Computed values

MoV2HfSrO11 in Cc / r²SCAN / magnetization M: 0.00 μB per atom
Ti3Sn2O10 in Cmm2 / HSE / magnetization M: 0.00 μB per atom
SnZrO4 in P2/c / r²SCAN / magnetization M: 0.00 μB per atom
PdCs4 in P-6m2 / r2SCAN+rVV10 (remark: the magnetic order is undecided) / magnetization M: 0.08 μB per atom
Pt6Y2Ge in C2/m / r²SCAN / magnetization M: 0.00 μB per atom
Tm3Ca2As3TeS in Cm / r²SCAN (remark: 4f moments left out) / magnetization M: 0.00 μB per atom
RhTc3Y2 in P6_3/mmc / GGA-PBEsol / magnetization M: 0.00 μB per atom
Zn2Ga10SiAs2Te13 in P1 / r2SCAN+rVV10 / magnetization M: 0.00 μB per atom